monoclinic zirconia, Mn substituting for Zr, charge 0, spin 3/2, about C1 symmetry, nucleus: Mn with 6 O at 1.84 to 2.16 Å, part of the defect and with the most spin | DD-PBE0 on HSE06 geometries (remark: not checked against measurements) | ⁵⁵Mn quadrupole coupling constant C_Q: -16.5 MHz
diamond-cubic germanium [Fd3̄m, cubic], Mn substitutional, at the measured lattice, charge -1, spin 2, about Cs symmetry, nucleus: Mn with 4 Ge at 2.46 to 2.50 Å, part of the defect and with the most spin | HSE (remark: not checked against measurements) | ⁵⁵Mn quadrupole coupling constant C_Q: 47.9 MHz | quadrupolar asymmetry parameter η_Q: 0.16
orthorhombic disilicon dinitride oxide [Cmc2₁, orthorhombic], Mn substituting for Si, charge -1, spin 2, about C1 symmetry, nucleus: Mn with 1 O at 1.81 Å and 3 N at 1.87 to 1.96 Å, part of the defect and with the most spin | DD-PBE0 on HSE06 geometries (remark: not checked against measurements) | ⁵⁵Mn quadrupole coupling constant C_Q: -35.2 MHz
wurtzite aluminum nitride, Mn substituting for Al, charge 0, spin 2, about C3v symmetry, nucleus: Mn with 4 N at 1.91 to 1.99 Å, part of the defect and with the most spin | HSE (remark: not checked against measurements) | ⁵⁵Mn quadrupole coupling constant C_Q: 120 MHz | quadrupolar asymmetry parameter η_Q: 0.00